Calculated properties

* LiGa3As2Te2 (P-4m2): DFT (r2SCAN) (remark: doubtful) hole effective mass (harmonic mean over directions) 0.279 m₀
* Ag4Al4S5O3 (P1): TASK hole effective mass (harmonic mean over directions) 1.040 m₀
* ZnCdHfO4 (Amm2): DFT (LDA) (remark: doubtful) hole effective mass (harmonic mean over directions) 1.694 m₀
* VInBiF6 (P3): DFT (LDA) (remark: doubtful) hole effective mass (harmonic mean over directions) 4.992 m₀
* Cu2CdZrS2Se2 (Fmm2): MS-PBEl hole effective mass (harmonic mean over directions) 1.100 m₀
* Mg2AsP3 (C2): DFT-PBEsol hole effective mass (harmonic mean over directions) 0.290 m₀, Hill-averaged shear modulus GH 19.67 GPa, Young's modulus E in the Hill approximation 51.53 GPa, Poisson's ratio (Voigt–Reuss–Hill average) 0.310, longitudinal wave speed cL in a polycrystal 5.087 km/s
* La2ZnO4 (I4/mmm): DFT-PBEsol hole effective mass (harmonic mean over directions) 0.721 m₀, Hill-averaged shear modulus GH 57.34 GPa, Young's modulus E in the Hill approximation 150.8 GPa, elastic constant C11 228.9 GPa, elastic constant C12 162.0 GPa
* Al4AsSb3 (Pmm2): DFT (LDA) (remark: doubtful) hole effective mass (harmonic mean over directions) 0.201 m₀
* Na2ZrO3 (Cmmm): DFT (r2SCAN) (remark: doubtful) hole effective mass (harmonic mean over directions) 1.391 m₀
* MgCdAl4O8 (F-43m): r2SCAN+D3(BJ) (remark: doubtful) hole effective mass (harmonic mean over directions) 1.129 m₀
* KHClI (Pm): DFT-PBEsol (remark: doubtful) hole effective mass (harmonic mean over directions) 1.367 m₀
* CaMgSe2 (P4/mmm): DFT (LDA) hole effective mass (harmonic mean over directions) 0.306 m₀, ΔE (vs. R-3m phase) 39.29 meV/atom
* Mg2Cd3SSe4 (R3m): vdW-DF2 hole effective mass (harmonic mean over directions) 0.283 m₀
* MgCdSnSeS2 (Cm): AM05 hole effective mass (harmonic mean over directions) 0.486 m₀
* Cs2PoBr2Cl4 (I4/mmm): DFT (r2SCAN) hole effective mass (harmonic mean over directions) 1.727 m₀, maximum phonon frequency at Γ (simulation cell) 270.3 cm⁻¹, Cs2PoBr6–Cs2PoCl6 mixing energy (Fm-3m endmembers as reference) 2.858 meV/atom
* Mg4ZnHgO6 (C2/m): DFT (LDA) (remark: doubtful) hole effective mass (harmonic mean over directions) 1.060 m₀